Calculated properties

| Compound | Symmetry | Case | Method | Remark | Result | expt. |
|---|---|---|---|---|---|---|
| tetragonal SnO2 (P42/mnm) doped with 5.7×10²⁰ cm⁻³ Ti (2.08% of the Sn sites) | - | periodic neutral impurities, r2SCAN lattice of the undoped host, spin-orbit coupling neglected | TASK on r2SCAN geometries | not checked against measurements | mean energy of the second-lowest Ti d level in the conduction band (above the valence band edge) 3.86 eV; bottom of the second-lowest Ti d level in the conduction band (above the valence band edge) 3.78 eV; top of the second-lowest Ti d level in the conduction band (above the valence band edge) 3.90 eV; filling of the second-lowest Ti d level in the conduction band 0.0 %; share on Ti of the second-lowest Ti d level in the conduction band 79 % | - |
| orthorhombic Ta3N5 | - | interstitial copper | r2SCAN | - | nearest-neighbour Cu–N distance, charge state +3 1.90 angstrom; nearest-neighbour Cu–N distance, charge state +2 1.91 angstrom | - |
| cubic C | Fd-3m | interstitial hydrogen, ground-state configuration in each charge state | HSE06 | - | defect relaxation volume for q = 0 4.9 Å3; formation energy sensitivity to equibiaxial tensile strain in the (001) plane for the defect with charge 0, ∂E_form/∂ε -252 meV/%; lowest slope of formation energy vs. tensile strain among defect orientations, uniaxial stress along [110], charge 0 -233 meV/%; maximum ∂E_form/∂ε over orientations, uniaxial tension along [110] with lateral relaxation, charge state 0 -17 meV/% | - |
| C2H4* → CH2CH* + H* on Mo(110) | - | - | optB88-vdW//rev-vdW-DF2 | not checked against measurements | energy of reaction with all species adsorbed separately -0.44 eV | - |
| reaction Ru(C2H5)Cp(CO)2* + O* → Ru(cyclo[CCHCHCHCH])(C2H5)(CO)2* + OH* on Ru(0001) | - | - | harmonic transition-state theory on RPBE//rev-vdW-DF2 | a ligand is bound by another atom than usual | common logarithm of the rate constant of the back reaction in s⁻¹ per site, at 300 °C and unit coverages -3.4 | - |
| amorphous InGaZnO4 (cooled at 3 K/ps) | - | O atom (bonded to 2 In, 1 Ga and 1 Zn; 3.27 Å from the defect) at interstitial H (charge +1; as a hydroxyl; nearest metals Ga at 2.5 Å, Ga at 2.6 Å, In at 2.6 Å, In at 2.7 Å and In at 2.7 Å) | LAK on r2SCAN geometries | such values missed their lab check; a learned potential made the glass | ¹⁷O QCC (C_Q) 2.35 MHz | - |
| amorphous SiC:H with a hydrogen content of 42 at.% (simulation cell Si40C44H60) | - | reaction Si-CH3 + H2 → Si-H + CH4 of one molecule with one Si-CH3 bond, at one 1.89 Å bond picked for a low transition state, with the attacked Si bonded to 3 C and 1 Si, and the leaving C to 3 H and 1 Si at angles of 107°, 107° and 119° to the bond | PBE0-D3(BJ) on r2SCAN+rVV10 geometries | not checked against measurements; the glass is a bond-switching model | relative energy ΔE of the reactant complex (free gas + empty glass = 0) 0.24 eV | - |
| indium zinc oxide (amorphous, 1 In per 1 Zn) | - | O atom (bonded to 1 In and 3 Zn at 1.91 to 2.23 Å), pristine, quenched model 4 | LAK on r2SCAN geometries | such values missed their lab check; a learned potential made the glass | ¹⁷O QCC (C_Q) 2.83 MHz | - |
| loss of one F atom from adsorbed SiF2CH3 to the surface, forming SiFCH3* and F*, on Si-terminated TiSi2 (C54) (111) | - | - | harmonic transition-state theory on r2SCAN+rVV10//rev-vdW-DF2 | the same calculation in rev-vdW-DF2 missed its lab check on barriers | log10(kf/s⁻¹) at 200 °C 8.4; log10(kf/s⁻¹) at 300 °C 9.1; log10(kf/s⁻¹) at 400 °C 9.6; common logarithm of the rate constant of the back reaction in s⁻¹ per site, at 300 °C and unit coverages 11.7 | - |
| gas-phase reaction SI → S + I | - | - | a collision-limit estimate on ωB97M(2)//PBE0-D3(BJ) | not checked against measurements; spin-orbit coupling is treated only roughly | common logarithm of an upper bound on the high-pressure-limit rate constant in s⁻¹ at 200 °C -8.3; common logarithm of an upper bound on the high-pressure-limit rate constant in s⁻¹ at 300 °C -4.2; common logarithm of an upper bound on the high-pressure-limit rate constant in s⁻¹ at 400 °C -1.4 | - |
| a-Al2O3 (7.2 F/nm²) | - | intact adsorbed N2O, coverage = 0.90/nm2 | r2SCAN on r2SCAN+rVV10 geometries | one small patch, and a learned potential made the glass; the surface is metastable, as it has a lower form | ΔVL on adsorption with respect to the adsorbate-free substrate -0.59 eV | - |
| tetragonal PbTiO3 | P4mm | interstitial C | HSE06 | - | nearest-neighbour C–O distance, charge state +4 1.27 angstrom; nearest-neighbour C–O distance, charge state 0 1.26 angstrom; nearest-neighbour C–O distance, charge state -1 1.33 angstrom; nearest-neighbour C–O distance, charge state -2 1.41 angstrom | - |
| TiO2 anatase | - | (101) layer, -1% equibiaxial strain, C2/m monodomain, undistorted anatase axes, constant-strain conditions at 0 K | LDA | the same calculation in r2SCAN+rVV10 missed its lab check | out-of-plane dielectric constant between fields of ±1 MV/cm 54.7; out-of-plane induced polarization at 1 MV/cm 4.75 μC/cm2; energy-storage density W at 1 MV/cm normal to the film 2.36 J/cm³ | - |
| pristine TiN (100) facet | - | C atom (bonded to 2 C, and to Ti of the surface; one of 2 alike) of intact adsorbed 3-hexyne, coverage = 0.86/nm2 | r2SCAN+rVV10 | a bond of the surface opens | shortest C–C bond length 1.31 angstrom; largest bonded C–C distance 1.49 angstrom; adsorbate–substrate bond distance d(C–Ti) 2.05 angstrom; height above the topmost non-hydrogen atom of the adsorbate-free surface 2.3 angstrom | - |
| the gas-phase ion-pair formation e⁻ + Ta(OEt) → Ta⁺ + OEt⁻ + e⁻ | - | - | B2GP-PLYP-D3(BJ)//ωB97X-D3(BJ) | not checked against measurements; spin-contaminated; an atom's spin-orbit lowering may be too small | thermodynamic threshold energy at 0 K 10.39 eV | - |
| Si3N4(0001) (β phase, NH2: 6.0 nm⁻², NH: 6.0 nm⁻²) | - | Cl atom (in AlClH2N; bonded to Al; accepting an H bond from N) of the adsorbed product of the step N-AlMeCl* + NH3 → N-AlCl(NH2)* + CH4 (earlier: AlMe2Cl monomer binds at N-H and loses Me as CH4), coverage = 0.67/nm2 | HSE06 ΔSCF on r2SCAN+rVV10 geometries | its lab check passed, but had no case like this; the product may have lower forms | Cl 2p3/2 core-level binding energy (CLBE, from the surface's pre-adsorption vacuum level, aligned to one measured peak) 202.51 eV | - |
| gaseous CH2CNH | - | 10 Pa in 100 Pa of N2 | unimolecular rate theory on r2SCAN-D4//PBE0-D3(BJ) | the same calculation in ωB97M-V missed its lab check on main-group rates; faster routes may be missing | upper bound on the total one-step unimolecular decomposition rate constant, as log10(k/s⁻¹), at 100 °C -25.5; upper bound on the total one-step unimolecular decomposition rate constant, as log10(k/s⁻¹), at 200 °C -17.2; upper bound on the total one-step unimolecular decomposition rate constant, as log10(k/s⁻¹), at 300 °C -11.9; upper bound on the total one-step unimolecular decomposition rate constant, as log10(k/s⁻¹), at 400 °C -8.2; temperature at which the upper bound on the total single-step unimolecular decomposition rate constant reaches 0.01 s⁻¹ 695 °C | - |
| monoclinic HfO2 | P2_1/c | interstitial titanium, ground-state configuration in each charge state | HSE06 | the supercell may bias an open shell's anisotropy; not checked against measurements | lowest of the three principal elastic dipole components, charge +3, Fermi level pinned to the VBM (positive = lattice dilation) -1.5 eV; middle of the three eigenvalues of the elastic dipole P, charge state q = +3, Fermi level pinned at the VBM, P > 0 for expansion 15.2 eV; maximum principal elastic dipole, charge +3, EF − E_VBM = 0 (positive for expansion) 25.4 eV | - |
| clean W(110) | - | surface W atom (bonded to 10 W, and to C of the adsorbate; 0.1 Å above the adsorbate-free surface's top heavy atom; one of 4 alike) beside reacted tricarbonyl(1,3-cyclohexadiene)ruthenium (split into C8H8O2Ru (on W) and CO (on W)), coverage = 0.88/nm2 | r2SCAN on r2SCAN+rVV10 geometries | other products may be lower | ground-state q_Bader(W) 0.26 e; net Bader charge of the core-ionized tungsten atom, core-hole charge included -0.34 e; CLS_max − CLS_min for W 4f7/2 over like atoms (initial state) 0.12 eV | - |
| wurtzite AlN | P6_3mc | V_N, defects of charge +3 at 1×10²⁰ cm⁻³, no scattering by free electrons or holes, mean over crystal directions | r2SCAN + T-matrix and Boltzmann transport | this method missed its lab check on dopants that give free carriers; the defect's scattering is probably a little low; a lower structure may have been missed; this charge state may not be the stable one | κ_lat(200 K) 208 W/m-K; κ_lat(400 K) 110 W/m-K; κ_lat(600 K) 78.3 W/m-K | - |
| zinc-blende InP | F-43m | C on In's site | G0W0@r2SCAN + r2SCAN+rVV10 relaxation energies | not converged with the cell's size; not checked against measurements | (+1/0) CTL above the VBM 0.99 eV; (0/-1) CTL above the VBM 1.33 eV | InP (F-43m): defect level above the valence band = 0.041 eV (for C, acceptor) |
| 4H-SiC | P6_3mc | complex formed by substitutional nitrogen on the carbon site and substitutional chlorine on the carbon site, 4H polytype, charge +2, C1 symmetry, atom: the defect's N, with 3 Si as neighbours | HSE06 at r2SCAN's lattice | - | Einstein frequency along the stiffest axis (all other atoms fixed) 796 cm-1 | - |
| ScAl7N8 | Cm | Mo on Al's site, an ordered alloy, on the 2a site with 4 N neighbours at a mean 1.91 Å | r2SCAN | - | nearest-neighbour Mo–N distance, charge state +3 1.85 angstrom; magnitude of the Mo displacement from its lattice site for defect charge +3 0.04 angstrom; nearest-neighbour Mo–N distance, charge state +2 1.91 angstrom; magnitude of the Mo displacement from its lattice site for defect charge +2 0.13 angstrom; nearest-neighbour Mo–N distance, charge state +1 1.96 angstrom; magnitude of the Mo displacement from its lattice site for defect charge +1 0.26 angstrom | - |
| HF-mediated Si–N bond scission in the SiCN model cluster Si(OH)3-N(CH3)2 in water | - | explicit solvation by 3 further H2O, 1 mol dm⁻³ etchant, by an associative mechanism | r2SCAN-D4/SMD//B3LYP-D4 | this method missed its lab check; the change with temperature is unreliable; ωB97M-V's Si-N barriers are far below those from measured etch rates | log10 of the Eyring rate constant per bond (s⁻¹) at 80 °C and 1 M etchant 10.7 | - |